First-principles data

r²SCAN shifted to the HSE06 gap predicts that CdSiAsP (space group #9) has a long-wavelength refractive index of 3.15, an optical dielectric constant of 9.90, a refractive index at 589 nm of 3.65, a long-wavelength birefringence of 0.050, a refractive-index anisotropy at 589 nm of 0.097 and a direct absorption onset at α = 1 μm⁻¹ of 2.35 eV.
r²SCAN+rVV10 shifted to the HSE06 gap gives Rb3Sr2CaCl9 (space group P-3m1) a long-wavelength refractive index of 1.59, an optical dielectric constant of 2.52, a refractive index at 589 nm of 1.61, a long-wavelength birefringence of 0.000, a refractive-index anisotropy at 589 nm of 0.001 and a constringence of 46.
r²SCAN shifted to the HSE06 gap + SOC predicts that Sr2MgBi2 (space group Cmc21) has a long-wavelength refractive index of 3.37, an optical dielectric constant of 11.3, a refractive index at 589 nm of 4.13, a long-wavelength birefringence of 0.027, a refractive-index anisotropy at 589 nm of 0.096 and a direct absorption onset at α = 1 μm⁻¹ of 0.74 eV.
r²SCAN+rVV10 shifted to the HSE06 gap predicts that IrPCl2 (space group #156) has a long-wavelength refractive index of 2.54, an optical dielectric constant of 6.46, a refractive index at 589 nm of 2.68, a long-wavelength birefringence of 0.163, a refractive-index anisotropy at 589 nm of 0.228 and a constringence of 14.
r²SCAN+U shifted to the HSE06 gap gives huntite-type yttrium chromium borate a long-wavelength refractive index of 1.88, an optical dielectric constant of 3.54, a refractive index at 589 nm of 1.91, a long-wavelength birefringence of 0.074, a refractive-index anisotropy at 589 nm of 0.079 and a constringence of 42.
r²SCAN+rVV10 shifted to the HSE06 gap gives C14H12N2O (space group P-1) a long-wavelength refractive index of 1.85, an optical dielectric constant of 3.43, a refractive index at 589 nm of 1.93, a long-wavelength birefringence of 0.501, a refractive-index anisotropy at 589 nm of 0.603 and a constringence of 15.
r²SCAN+rVV10 shifted to the HSE06 gap predicts that Cs2SnIBr5 (space group I4mm) has a long-wavelength refractive index of 1.94, an optical dielectric constant of 3.77, a refractive index at 589 nm of 2.07, a long-wavelength birefringence of 0.053, a refractive-index anisotropy at 589 nm of 0.167 and a direct absorption onset at α = 1 μm⁻¹ of 2.18 eV.
r²SCAN+rVV10 shifted to the HSE06 gap gives YAuSnTe3 (space group #11) a long-wavelength refractive index of 3.78, an optical dielectric constant of 14.3, a refractive index at 589 nm of 5.24, a long-wavelength birefringence of 0.486, a refractive-index anisotropy at 589 nm of 1.091 and a direct absorption onset at α = 1 μm⁻¹ of 1.38 eV.
r²SCAN+rVV10 shifted to the HSE06 gap gives CrUSe4 (space group #10) a long-wavelength refractive index of 3.04, an optical dielectric constant of 9.25, a refractive index at 589 nm of 3.72, a long-wavelength birefringence of 0.543, a refractive-index anisotropy at 589 nm of 0.984 and a direct absorption onset at α = 1 μm⁻¹ of 1.70 eV.
r²SCAN+rVV10 shifted to the HSE06 gap predicts that Na2NdYSe4 (space group #10) has a long-wavelength refractive index of 2.38, an optical dielectric constant of 5.66, a refractive index at 589 nm of 2.55, a long-wavelength birefringence of 0.132, a refractive-index anisotropy at 589 nm of 0.181 and a direct absorption onset at α = 1 μm⁻¹ of 3.32 eV.
r²SCAN shifted to the HSE06 gap gives Sr6CdZr(BO3)6 (space group #148) a long-wavelength refractive index of 1.74, an optical dielectric constant of 3.03, a refractive index at 589 nm of 1.76, a long-wavelength birefringence of 0.018, a refractive-index anisotropy at 589 nm of 0.020 and a constringence of 56.
r²SCAN+U shifted to the HSE06 gap gives Ba5V5O14 (space group #5) a long-wavelength refractive index of 2.28, an optical dielectric constant of 5.18, a refractive index at 589 nm of 3.18, a long-wavelength birefringence of 0.200, a refractive-index anisotropy at 589 nm of 1.064 and a direct absorption onset at α = 1 μm⁻¹ of 1.98 eV.
r²SCAN+rVV10 shifted to the HSE06 gap predicts that KPuSnS3 (space group #11) has a long-wavelength refractive index of 2.37, an optical dielectric constant of 5.60, a refractive index at 589 nm of 2.63, a long-wavelength birefringence of 0.319, a refractive-index anisotropy at 589 nm of 0.499 and a direct absorption onset at α = 1 μm⁻¹ of 1.91 eV.
r²SCAN shifted to the HSE06 gap predicts that KSnVO5 (space group C2/c) has a long-wavelength refractive index of 1.93, an optical dielectric constant of 3.73, a refractive index at 589 nm of 1.98, a long-wavelength birefringence of 0.080, a refractive-index anisotropy at 589 nm of 0.091 and a constringence of 25.
r²SCAN+rVV10 shifted to the HSE06 gap gives C20H20CoN2O8 (space group #2) a long-wavelength refractive index of 1.80, an optical dielectric constant of 3.23, a refractive index at 589 nm of 1.87, a long-wavelength birefringence of 0.326, a refractive-index anisotropy at 589 nm of 0.448 and a direct absorption onset at α = 1 μm⁻¹ of 2.65 eV.
r²SCAN shifted to the HSE06 gap predicts that Cs2Np3O8(SeO3)2 (space group #2) has a long-wavelength refractive index of 1.79, an optical dielectric constant of 3.22, a refractive index at 589 nm of 1.83, a long-wavelength birefringence of 0.090, a refractive-index anisotropy at 589 nm of 0.095 and a constringence of 28.
r²SCAN+U shifted to the HSE06 gap gives Rb2CrF5 (space group #62) a long-wavelength refractive index of 1.49, an optical dielectric constant of 2.23, a refractive index at 589 nm of 1.50, a long-wavelength birefringence of 0.003, a refractive-index anisotropy at 589 nm of 0.003 and a constringence of 81.
r²SCAN shifted to the HSE06 gap gives RbPbPdF6 (space group #74) a long-wavelength refractive index of 1.72, an optical dielectric constant of 2.96, a refractive index at 589 nm of 1.80, a long-wavelength birefringence of 0.117, a refractive-index anisotropy at 589 nm of 0.237 and a constringence of 9.1.
r²SCAN+rVV10 shifted to the HSE06 gap predicts that C14H9F5N2O2 (space group P21) has a long-wavelength refractive index of 1.74, an optical dielectric constant of 3.02, a refractive index at 589 nm of 1.78, a long-wavelength birefringence of 0.254, a refractive-index anisotropy at 589 nm of 0.285 and a constringence of 24.
r²SCAN+U shifted to the HSE06 gap predicts that KMgUCl6 (space group #163) has a long-wavelength refractive index of 1.67, an optical dielectric constant of 2.79, a refractive index at 589 nm of 1.71, a long-wavelength birefringence of 0.033, a refractive-index anisotropy at 589 nm of 0.039 and a constringence of 23.
r²SCAN shifted to the HSE06 gap gives Li4SmTb3Se8 (space group #166) a long-wavelength refractive index of 2.49, an optical dielectric constant of 6.19, a refractive index at 589 nm of 2.68, a long-wavelength birefringence of 0.111, a refractive-index anisotropy at 589 nm of 0.153 and a direct absorption onset at α = 1 μm⁻¹ of 3.33 eV.
r²SCAN+rVV10 shifted to the HSE06 gap gives Rb6HgS4 (space group P63mc) a long-wavelength refractive index of 1.96, an optical dielectric constant of 3.86, a refractive index at 589 nm of 2.09, a long-wavelength birefringence of 0.013, a refractive-index anisotropy at 589 nm of 0.015 and a direct absorption onset at α = 1 μm⁻¹ of 2.61 eV.
r²SCAN shifted to the HSE06 gap + SOC gives PbGa2Se2S2 (space group #66) a long-wavelength refractive index of 2.78, an optical dielectric constant of 7.72, a refractive index at 589 nm of 3.10, a long-wavelength birefringence of 0.065, a refractive-index anisotropy at 589 nm of 0.148 and a direct absorption onset at α = 1 μm⁻¹ of 2.64 eV.
r²SCAN+rVV10 shifted to the HSE06 gap gives CsK2GaBr4 (space group Cmcm) a long-wavelength refractive index of 1.78, an optical dielectric constant of 3.17, a refractive index at 589 nm of 1.84, a long-wavelength birefringence of 0.039, a refractive-index anisotropy at 589 nm of 0.051 and a constringence of 17.
r²SCAN+rVV10 shifted to the HSE06 gap gives Sr2O(OH)2 (space group #164) a long-wavelength refractive index of 1.65, an optical dielectric constant of 2.72, a refractive index at 589 nm of 1.67, a long-wavelength birefringence of 0.013, a refractive-index anisotropy at 589 nm of 0.018 and a constringence of 44.
r²SCAN shifted to the HSE06 gap + SOC gives Sr6Bi3Sb (space group #14) a long-wavelength refractive index of 3.10, an optical dielectric constant of 9.63, a refractive index at 589 nm of 3.43, a long-wavelength birefringence of 0.083, a refractive-index anisotropy at 589 nm of 0.317 and a direct absorption onset at α = 1 μm⁻¹ of 0.60 eV.
r²SCAN+rVV10 shifted to the HSE06 gap gives TlNpSnCl6 (space group #163) a long-wavelength refractive index of 1.83, an optical dielectric constant of 3.35, a refractive index at 589 nm of 1.87, a long-wavelength birefringence of 0.071, a refractive-index anisotropy at 589 nm of 0.080 and a constringence of 29.
r²SCAN shifted to the HSE06 gap gives CaBe2N2 (space group #140) a long-wavelength refractive index of 2.11, an optical dielectric constant of 4.46, a refractive index at 589 nm of 2.18, a long-wavelength birefringence of 0.065, a refractive-index anisotropy at 589 nm of 0.079 and a constringence of 24.
r²SCAN+rVV10 shifted to the HSE06 gap predicts that Cs5PmO4 (space group Pmmn) has a long-wavelength refractive index of 1.83, an optical dielectric constant of 3.34, a refractive index at 589 nm of 1.88, a long-wavelength birefringence of 0.032, a refractive-index anisotropy at 589 nm of 0.041 and a constringence of 23.
r²SCAN+rVV10 shifted to the HSE06 gap predicts that NbPOCl8 (space group #62) has a long-wavelength refractive index of 1.91, an optical dielectric constant of 3.65, a refractive index at 589 nm of 1.99, a long-wavelength birefringence of 0.123, a refractive-index anisotropy at 589 nm of 0.151 and a constringence of 15.
r²SCAN+rVV10 shifted to the HSE06 gap predicts that LuBi3O4Cl4 (space group #38) has a long-wavelength refractive index of 2.24, an optical dielectric constant of 5.04, a refractive index at 589 nm of 2.32, a long-wavelength birefringence of 0.136, a refractive-index anisotropy at 589 nm of 0.150 and a constringence of 25.
r²SCAN+U+rVV10 shifted to the HSE06 gap predicts that Tl2MnBrCl3 (space group #71) has a long-wavelength refractive index of 1.99, an optical dielectric constant of 3.95, a refractive index at 589 nm of 2.05, a long-wavelength birefringence of 0.064, a refractive-index anisotropy at 589 nm of 0.074 and a constringence of 23.